Formula; Symmetry; Case; Theory; Remark; Result
Cl abstraction from adsorbed cyclo[CH(SiCl)CHCHCHCH] giving adsorbed cyclo[CH(Si)CHCHCHCH] and adsorbed Cl on Ru/Si-terminated CsCl-type RuSi(110); -; -; harmonic transition-state theory on rev-vdW-DF2; this method missed its lab check on barriers; "log10(k1/s⁻¹), forward step, T = 200 °C 1.4; log10(k1/s⁻¹), forward step, T = 300 °C 3.3; log10(k1/s⁻¹), forward step, T = 400 °C 4.7; log10 of the site-normalized backward rate constant in s⁻¹ at unit coverages, 300 °C 10.3"
SiH₂F* → SiHF* + H* on Ir(211); -; -; harmonic transition-state theory on RPBE//rev-vdW-DF2; "a pose with a barely broken bond is lower; the saddle is mainly another motion than the bond's breaking"; "log10(k1/s⁻¹), forward step, T = 200 °C 12.1; log10(k1/s⁻¹), forward step, T = 300 °C 12.2; log10(k1/s⁻¹), forward step, T = 400 °C 12.4"
Si in place of Hf at the head-to-tail 90° domain wall on (011) in polar orthorhombic (Pca21) HfO2; -; a twin that exchanges b and c, by the operation (a,c,b), charge 0, defect at (0.5, 0.5, 0) of the non-polar parent's cell, one defect per 74 Å² of wall, wall moving with oxygen staying in its cation tetrahedron; r²SCAN+rVV10; not checked against measurements; Eb of the pristine domain wall (same wall area) 0.069 eV
a-InGaZnO₄ (cooling rate 270 K/ps); -; O atom (bonded to 1 In and 2 Ga at 1.86 to 2.14 Å), defect-free, melt-quenched sample 6; HSE06 on r²SCAN geometries; "such values missed their lab check; a learned potential made the glass"; ¹⁷O quadrupolar coupling constant C_Q 4.92 MHz
a-HfO₂ (6.7 OH/nm²); -; "O atom (bonded to C and Si; O-C 1.42 Å, O-Si 1.64 Å) of intact adsorbed Si(OEt)4, surface coverage 0.84 nm⁻²"; r²SCAN ΔSCF on r²SCAN+rVV10 geometries; "not checked against measurements; one small patch, and a learned potential made the glass; a bond of the surface opens"; "ΔBE(O 1s) vs. O bonded to C and Si in TEOS(g) -0.75 eV; initial-state part of the O 1s shift (relative to O bonded to C and Si in gaseous Si(OEt)4) 0.26 eV; final-state (screening) part of the O 1s shift (relative to O bonded to C and Si in gaseous Si(OEt)4) -1.01 eV"
organosilicate glass (SiCOH) with one methyl group to three Si (modelled as Si30C10O55H30); -; reaction Si-CH3 + HF → Si-F + CH4 of one molecule with one Si-CH3 bond, at one 1.84 Å bond picked for a low transition state, with the attacked Si bonded to 3 O and 1 C, and the leaving C to 3 H and 1 Si at angles of 110°, 111° and 112° to the bond; PBE0-D3(BJ) on r²SCAN+rVV10 geometries; "the same calculation in r2SCAN+rVV10 missed its lab check on reaction energies; the glass is a bond-switching model"; E(reacted glass) + E(gas-phase by-product) − E(pristine glass) − E(gas-phase reactant) -1.48 eV
the coincidence interface of RuAl(110) with Ti(0001); -; matched at 10:18 surface cells, rotated by 5.3°, Ti strained by -2.2% and -4.2%; r²SCAN+rVV10; "not checked against measurements; an idealized interface; the partner is strained, as a thick film wouldn't be"; work of cleaving inside the RuAl, leaving its interfacial layer attached 4.75 J m-2
rutile polymorph of TiO₂; -; (001) film at 25% of the full misfit strain on WO₂, space group I4̄, ideal rutile axes with a ≤ b, single domain, T = 0 K, constant strain; PBEsol; "the same calculation in r2SCAN+rVV10 missed its lab check; seems to include a switch that may be irreversible; undoped rutile TiO2 comes out much too soft"; "effective dielectric constant perpendicular to the film plane over a ±1 MV/cm field range 510; electric-field-induced polarisation normal to the film plane at 1 MV/cm 44.99 μC/cm2; energy-storage density W at 1 MV/cm normal to the film 19.59 J/cm³"
polar orthorhombic (Pca21) Hf0.5Zr0.5O2 with Ti on 6.25% of the cation sites; -; clamped to the polar phase's (111) plane at -3% biaxial strain, in its own lowest orientation, one quasi-random Hf15Zr15Ti2O64 cell; r²SCAN+rVV10; not checked against measurements; total energy difference with respect to the Pca2_1 ferroelectric film -0.9 meV per formula unit
interstitial F in amorphous In-Ga-Zn-O with an In:Ga:Zn atomic ratio of 1:4:1; -; fluoride site at q = -1, bond lengths F–Ga 1.99 and 2.29 Å, F–Zn 2.08 Å, EF at the CBM, referenced to ½F₂; HSE06; "a learned potential made the glass; not checked against measurements; one site in one model"; formation energy of the defect in the -1 charge state -3.78 eV
a-SiO₂ (4.1 OH/nm²); -; "(1,3-cyclohexadiene)(p-cymene)ruthenium adsorbed on a full inhibitor layer of bis(dimethylamino)dimethylsilane (bound by SiMe2(NMe2)2 + H* → SiC4H12N* + C2H7N; 2.1 per nm²), slab cell with a surface area of 1.45 nm²"; rev-vdW-DF2//r²SCAN+rVV10; "not checked against measurements; one patch of a glass that a learned potential made; the slab has a lower form"; molecular ΔE_ads (negative for binding) -0.73 eV
clean W(110) surface; -; "surface W atom (bonded to 10 W, and to Cl of the adsorbate; level with the adsorbate-free surface's top heavy atom; one of 4 alike) beside reacted AlCl3 (split into AlCl (on W) and 2 × Cl (on W)), surface coverage 0.88 nm⁻²"; r²SCAN on r²SCAN+rVV10 geometries; other products may be lower; "atoms-in-molecules (AIM) charge on W in the ground state 0.14 e; Bader charge on W in the core-hole state, including the charge of the hole -0.43 e; full span of initial-state W 4f7/2 XPS shifts within the set of like atoms (highest − lowest) 0.10 eV"
gas-phase reaction [Hf(SMe)4]2 → 2 Hf(SMe)4; -; -; a collision-limit estimate on r²SCAN-D4//PBE0-D3(BJ); not checked against measurements; "upper-bound log10 k(p→∞) at 200 °C, with k in s⁻¹ 3.9; upper-bound log10 k(p→∞) at 300 °C, with k in s⁻¹ 6.7; upper-bound log10 k(p→∞) at 400 °C, with k in s⁻¹ 8.6"
InP; -; Sn incorporated on the In sublattice, q = +1; PBEsol (partly with r²SCAN force constants) + T-matrix; "not checked against measurements; the defect's scattering is probably a little low; a weak resonance can come from the cell's size"; resonant frequency of phonon–defect scattering 2.7 THz
cyclo[CH(SiCl₃)CHCHCHCH]* → C5H5* + SiCl₃* on the Si-terminated (011) surface of MnP-type RhSi (b < a < c); -; -; harmonic transition-state theory on r²SCAN+rVV10//rev-vdW-DF2; the same calculation in rev-vdW-DF2 missed its lab check on barriers; "log10(k1/s⁻¹), forward step, T = 200 °C -5.8; log10(k1/s⁻¹), forward step, T = 300 °C -2.2; log10(k1/s⁻¹), forward step, T = 400 °C 0.3; log10 of the site-normalized backward rate constant in s⁻¹ at unit coverages, 300 °C -6.4; log10 of the reaction probability per gas-surface collision at 300 °C -4.9"
monoclinic (P21/c) HfO2 with Er on 12.5% of the cation sites and compensating vacancies on 3.12% of the O sites; -; stress-free, one quasi-random Hf28Er4O62 cell; r²SCAN; not checked against measurements; "short lattice constant of the pseudocubic cell 5.159 angstrom; length of the middle pseudocubic axis 5.200 angstrom; largest pseudocubic lattice parameter 5.320 angstrom"
GaN (wurtzite), Be content 8.33% and Sn content 8.33% of cation sites; -; σ = 0, single SQS configuration, Ga₄₀Be₄Sn₄N₄₈; r²SCAN+rVV10; not checked against measurements; "a lattice parameter 3.177 angstrom; unit-cell dimension along the c axis 5.167 angstrom"
the reaction SiH2OC(CH3)(CHC(CH3)(O))* → SiHOC(CH3)(CHC(CH3)(O))* + H* on Ni(111); -; -; rev-vdW-DF2; this method missed its lab check; forward barrier Ea,fwd, referenced to the adsorbed reactant 0.01 eV
AlN (wurtzite), Mg content 8.33% and Zr content 8.33% of cation sites; -; (0001) film, equibiaxial strain -1%, one SQS realization (Al₄₀Mg₄Zr₄N₄₈), single polarization domain; LDA; the same calculation in r2SCAN+rVV10 missed its lab check; piezoelectric modulus d33,f of a laterally clamped film along the surface normal 5.85 pm/V
SiCl2OC(CH3)(CHC(CH3)(O)) adsorbed on Si-terminated IrSi(011) (axes b < a < c); -; -; rev-vdW-DF2; some starts fell apart, so it may be short-lived; "length of the longest C-O bond within the adsorbed species 1.45 angstrom; intra-adsorbate O–Si bond length 1.64 angstrom; length of the longest Si-Cl bond within the adsorbed species 2.32 angstrom"
a-Al₂O₃ (7.2 OH/nm²); -; "MoCl5 adsorbed on a full inhibitor layer of hexanethiol (bound by HexSH + OH* → C6H13S* + H2O; 4.5 per nm²), supercell area 1.11 nm², p_gas = 10 Pa"; transition-state theory on rev-vdW-DF2//r²SCAN+rVV10; "not checked against measurements; one patch of a glass that a learned potential made; the adsorbed precursor has a lower state, perhaps behind a barrier; the slab has a lower form; with estimated vibrations"; log10(θ) at adsorption-desorption equilibrium for the intact molecule, 400 °C, reactions ignored -9.8
amorphous In-Ga-Zn oxide (In:Ga:Zn = 1:3:2); -; "O atom (bonded to 1 In, 1 Ga and 1 Zn; 3.89 Å from the defect) at an O vacancy (charge +2; the missing O was bonded to 2 In, 1 Ga and 1 Zn; nearest metals In at 2.1 Å, Ga at 2.2 Å, Zn at 2.5 Å, Zn at 3.6 Å and In at 3.6 Å)"; HSE06 on r²SCAN geometries; "such values missed their lab check; a learned potential made the glass"; ¹⁷O quadrupolar coupling constant C_Q 5.43 MHz
AlP; F4̄3m; Na interstitial at the (111) intrinsic stacking fault, q = +1; r²SCAN (VASP); "not checked against measurements; uncertain by about 0.005 eV from the potential step across the fault"; minimum segregation energy over sites in the planar fault, for the side of the polar fault on which the defect has the lower energy, negative if bound to the fault -0.610 eV
elementary step cyclo[CH₂CH₂CH₂CH₂CH₂CH]* → cyclo[CH₂CH₂CH₂CH₂CHCH]* + H* on the Ru(101̄1) surface; -; -; r²SCAN+rVV10//rev-vdW-DF2; not checked against measurements; reaction energy for separately adsorbed reactants and products -0.61 eV
isolated neutral Sc–Hf diatomic system; -; in the lowest electronic state located; scalar-relativistic r²SCAN; -; "E(HOMO) at a distance of 0.7 Å -4.91 eV; E(HOMO) at a distance of 0.8 Å -4.71 eV; E(HOMO) at a distance of 0.9 Å -4.78 eV; E(HOMO) at a distance of 1 Å -4.08 eV; E(HOMO) at a distance of 1.1 Å -3.90 eV; E(HOMO) at a distance of 1.2 Å -3.05 eV"
free-standing ZrO₂ slab (parent phase: polar orthorhombic Pca21, orientation: (001), cation layers: 6); -; polar axis c, 1×2 cell, with 2 × (OH⁻ added on the positive face and H⁺ added on the negative face), doped with 1 Al for Zr and 1 interstitial H per 53 Å² cell, dopants in the outermost cation layer at the polarization's positive face; r²SCAN on r²SCAN+rVV10 geometries; the same calculation in r2SCAN+rVV10 missed its lab check; Al segregation energy with respect to the middle of the slab (negative values favor segregation) -1.369 eV per Al
reaction Cu(Cp)* → Cu(cyclo[CCHCHCHCH])* + H* on Al-terminated θ-CuAl2(001); -; -; RPBE//rev-vdW-DF2; this method puts whole depositions too far uphill; reaction energy for separately adsorbed reactants and products 0.50 eV
F⁻-promoted hydrolytic rupture of the silicon–silicon bond in a Si(SiH₃)F₂-SiH₃ cluster representing silicon in aqueous medium; -; 3 additional explicit H₂O, etchant at 1 mol L⁻¹, alternative pathway (associative) rather than the lowest found; LC-ωPBE-D3(BJ)/SMD//B3LYP-D4; this method missed its lab check; activation free energy at 25 °C (largest rise from the reactants or any earlier minimum) 83.3 kJ mol⁻¹
bixbyite In₂O₃; Ia3̄; diffusion of interstitial Si, path: the lowest for long-range travel, charge +4; PBEsol; not checked against measurements; "lowest principal component of the activation elastic dipole tensor, transition state minus the orientation average of the ground state (positive if the crystal expands) -16.9 eV; ΔP2 (ΔP1 ≤ ΔP2 ≤ ΔP3), principal values of the saddle-point elastic dipole minus the orientation-averaged ground-state dipole, positive = expansive -2.1 eV; largest principal value of the saddle-point elastic dipole tensor relative to the orientationally averaged ground-state dipole tensor (positive for lattice expansion) -0.7 eV"
splitting of surface-bound CH₃CH₂CH₃ into surface-bound CH₃CH₂CH₂ and one hydrogen adatom on the molybdenum/silicon-terminated (110) face of tetragonal MoSi₂; -; -; RPBE//rev-vdW-DF2; not checked against measurements; reaction energy for separately adsorbed reactants and products 0.66 eV
a single Al adatom on Cu(111) under 1.5% of biaxial tension; -; -; transition-state theory on RPBE with r²SCAN+rVV10's prefactor; "not checked against measurements; only a scale, as the barrier is under 3 kT"; "hop frequency per pathway in the easiest direction at 25 °C 4.9e+11 s⁻¹; hop frequency per pathway in the easiest direction at 100 °C 6.9e+11 s⁻¹; hop frequency per pathway in the easiest direction at 250 °C 1e+12 s⁻¹; hop frequency per pathway in the easiest direction at 400 °C 1.2e+12 s⁻¹"
VSi₂; P6₂22; unsupported (0001) film with a thickness of 0.63 nm, made, number of atomic layers N = 3; PBEsol on rescaled r²SCAN geometries; -; "maximum magnetic moment per atomic site 1.09 μB; lowest signed atom-resolved magnetic moment (positive along the largest moment) -0.01 μB; summed site magnetic moments Σm_i per 9-atom cell 2.38 μB"